{"formula": "bare Ru(0001)", "case": "reaction CF3COOH → O2CCF3* + H*, 1.01 nm² cell", "xc": "r2SCAN+rVV10", "remark": "this method missed its lab check on barriers", "activation barrier (from the adsorbed state) [eV]": 0.66, "transition-state energy (relative to the separated reactants) [eV]": -0.74}
{"formula": "amorphous Al2O3 with 7.2 OH per nm²", "case": "MoO2Cl2 adsorbed on a full inhibitor layer of acetylacetone (enol) (bound by Hacac + OH* → C5H7O2* + H2O; 3.6 per nm²), less one molecule per cell,, 1.11 nm² cell", "xc": "r2SCAN+rVV10", "remark": "it binds more strongly between the inhibitors; one patch of a glass that a learned potential made; the slab has a lower form", "shortest distance from the molecule's O to the surface's H [Å]": 2.24, "height of the precursor's Mo above the undisturbed layer's top heavy atom [Å]": 0.5, "net Bader charge of the adsorbed molecule [e]": -0.01}
{"formula": "the reaction CH3CHC* → CH2CHC* + H* on Co/Si-terminated CoSi(100)", "xc": "harmonic transition-state theory on optB88-vdW//rev-vdW-DF2", "remark": "the same calculation in rev-vdW-DF2 missed its lab check on barriers", "log10 of the forward rate constant in s⁻¹ (200 °C)": 6.6, "log10 of the forward rate constant in s⁻¹ (300 °C)": 7.6, "log10 of the forward rate constant in s⁻¹ (400 °C)": 8.4, "log10 of the backward rate constant in s⁻¹ (300 °C, per site at unit coverages)": 9.0}
{"formula": "a-SiO2 (4.1 OH/nm²)", "case": "F atom (in FXe; bonded to Xe) of reacted XeF2 (split into FXe (on O) and F (on Si)), surface coverage 0.69 nm⁻²", "xc": "HSE06 ΔSCF on r2SCAN+rVV10 geometries", "remark": "not checked against measurements; one small patch, and a learned potential made the glass; the surface is metastable, as it has a lower form; other products may be lower; less sure, as electrons probably drifted into a level that the hole pulls down", "core-level F 1s binding-energy shift (relative to F bonded to Xe in gaseous XeF2) [eV]": -1.28}
{"formula": "gas-phase dissociative ionization e⁻ + RuCp(SiH3)(CO)2 → RuCp(SiH3)(CO) + CO⁺ + 2 e⁻", "xc": "ωB97M-V//ωB97X-D3(BJ)", "remark": "not checked against measurements", "thermochemical threshold energy at 0 K [eV]": 16.02}
{"formula": "diamond cubic Si", "sg": "Fd-3m", "case": "Al on Si's site next to a vacancy of Si, charge -2, spin 1/2, about C2h symmetry, nucleus: Si with 4 Si at 2.35 to 2.36 Å, 3.97 Å from the atom with the most spin, mean of 4 alike", "xc": "r2SCAN on HSE06 geometries", "remark": "the isotropic part lacks core polarization", "isotropic ²⁹Si hyperfine coupling a [MHz]": -9.10, "axial ²⁹Si hyperfine coupling b (A∥ = a + 2b) [MHz]": -2.17}
{"formula": "amorphous WO3 with 4.1 OH per nm² (a model of tungsten's native oxide)", "case": "reaction H2 → H* + H*, 1.46 nm² cell, gas at 10 Pa", "xc": "transition-state theory on HSE06-D3(BJ)//r2SCAN+rVV10", "remark": "r2SCAN+rVV10 missed its lab check on barriers; one patch of a glass that a learned potential made; the product can fall back, so it assumes a further step that takes 1 s; with estimated vibrations", "log10 of the net rate per site in s⁻¹, ignoring competing reactions (150 °C)": -21.8, "log10 of the net rate per site in s⁻¹, ignoring competing reactions (250 °C)": -19.6, "log10 of the net rate per site in s⁻¹, ignoring competing reactions (350 °C)": -18.1, "log10 of the net rate per site in s⁻¹, ignoring competing reactions (450 °C)": -17.0}
{"formula": "hydrogen interstitial (H_i) in low-density amorphous InGaZnO4, density 5.53 g/cc", "case": "168-atom supercell, sample 4", "xc": "DD-PBE0 + transition-state theory with r2SCAN prefactors", "remark": "a learned potential made the glass; the activation energy is too high, to judge by measurements; corrected for the glass's own relaxation", "log10 of the defect's diffusivity in cm²/s (charge +1, at 100 °C)": -18.6, "log10 of the defect's diffusivity in cm²/s (charge +1, at 200 °C)": -15.1, "log10 of the defect's diffusivity in cm²/s (charge +1, at 300 °C)": -12.8, "log10 of the defect's diffusivity in cm²/s (charge +1, at 400 °C)": -11.1}
{"formula": "monoclinic HfO2", "sg": "P2_1/c, monoclinic", "case": "interstitial O (O_{i}), charge state 0, at the O site coordinated by 3 Hf at 2.04–2.14 Å", "xc": "r²SCAN", "Bader charge of Hf (mean over 2 atoms 3.1 Å from the defect's centre) [e]": 2.65, "Bader charge of Hf (one atom 3.3 Å from the defect's centre) [e]": 2.65, "Bader charge of O (one atom 3.6 Å from the defect's centre) [e]": -1.28, "Bader charge of O (one atom 4.3 Å from the defect's centre) [e]": -1.35}
{"formula": "fcc Cu Σ5 (210)[001] symmetric tilt grain boundary with P segregant", "case": "dopant on Cu site, 1.17 dopant atoms/nm²", "xc": "LAK + Landauer transport", "remark": "the same calculation in r2SCAN missed its lab check on pure metals' clean boundaries; may not be converged", "specific resistance added to the clean boundary's [fΩ m²]": 0.135, "specific resistance [fΩ m²]": 0.280, "mean electron reflection probability [%]": 24.4, "Landauer conductance per area [×10¹⁵ S/m²]": 0.8724}
{"formula": "BHCl2 on the (111) surface of nickel", "xc": "RPBE//rev-vdW-DF2", "remark": "the same calculation in rev-vdW-DF2 missed its lab check on binding energies", "harmonic free energy of adsorption at 10 Pa (200 °C) [eV]": 0.81, "harmonic free energy of adsorption at 10 Pa (300 °C) [eV]": 1.07, "harmonic free energy of adsorption at 10 Pa (400 °C) [eV]": 1.32}
{"formula": "gas-phase reaction AsH2(NEt2) → AsH + HNEt2", "xc": "r2SCAN-D4//PBE0-D3(BJ)", "remark": "not checked against measurements; the products need a change of spin", "activation enthalpy at 298 K (one step) [kJ/mol]": 156.9}